First-principles data

Within r2SCAN+rVV10, Sb2Te3 (R-3m) (tetradymite structure, in shear on (0001) along [1-100], other stresses relaxed) is found to have a shortest Sb–Te bond length at peak stress among bonds present in the unstrained crystal of 3 Å and a maximum Sb–Te bond length at peak stress (bonds as defined in the unstrained crystal) of 3.17 Å.